At the r2SCANh level, cubic BaBiO3 (Fm-3m) shows a magnetic moment of 0.00 μB per atom.

At the r2SCAN+U+rVV10 level, VWCl₅ (C2/m) shows a magnetic moment of 0.00 μB per atom.

At the DFT (PBE) level, Li₂CuAl₃ (P6₃/mmc) shows a magnetic moment of 0.00 μB per atom.

According to DFT (r2SCAN), HfNi₂Si₄ (Cmcm) has a magnetic moment of 0.00 μB per atom.

According to DFT (r2SCAN), LiCo2FeS4 (I-4) has a magnetic moment of 0.12 μB per atom.

According to DFT (r2SCAN), MgPd₃HgIn (P4mm) has a magnetic moment of 0.00 μB per atom.

At the r2SCAN+rVV10 level, OsO₂F (P2₁/c) shows a magnetic moment of 0.00 μB per atom.

At the DFT (r2SCAN) level, LiReO₃ (Pnma) shows a magnetic moment of 0.00 μB per atom.

According to DFT (r2SCAN), Rb₃Hg₂F₇ (I4/mmm) has a magnetic moment of 0.00 μB per atom.

At the DFT (PBE) level, RbF (P63/mmc) shows a magnetic moment of 0.00 μB per atom.

According to DFT (PBE), Ba₂XeO₆ (Fm-3m) has a magnetic moment of 0.00 μB per atom.

At the DFT (PBE) level, tetragonal lanthanum dicarbide shows a magnetic moment of 0.00 μB per atom.

According to DFT (PBE), Li₄NiMoO₆ (C2) has a magnetic moment of 0.17 μB per atom.

At the DFT (r2SCAN) level, Er₂NiBi₂ (R3m) (remark: 4f moments left out) shows a magnetic moment of 0.00 μB per atom.

According to hybrid DFT (HSE06), ordered MnSe₀.₅S₀.₅ (Pmc2₁) has a magnetic moment of 0.00 μB per atom.

According to DFT (r2SCAN), SmAu₄Cd₃ (Im-3m) (remark: 4f moments left out) has a magnetic moment of 0.00 μB per atom.

According to DFT (PBEsol), LaCr12B6 (R-3m) has a magnetic moment of 0.00 μB per atom.

At the DFT (r2SCAN) level, Th2MnSi3 (P6/mmm) shows a magnetic moment of 0.42 μB per atom.

At the DFT (r2SCAN) level, Cs₂AgFeF₆ (Fm-3m) shows a magnetic moment of 0.00 μB per atom.

According to r2SCAN+rVV10, NaAgHgO2 (I4mm) has a magnetic moment of 0.00 μB per atom.

According to r2SCAN+rVV10, RbCuHfTe₃ (P2₁/m) has a magnetic moment of 0.00 μB per atom.

According to DFT (r2SCAN), Li4Lu3YO8 (P-4m2) has a magnetic moment of 0.00 μB per atom.

According to DFT (r2SCAN), RbBaAuC₄ (R3m) has a magnetic moment of 0.00 μB per atom.

According to DFT (r2SCAN), LuZnPSe (P3m1) has a magnetic moment of 0.00 μB per atom.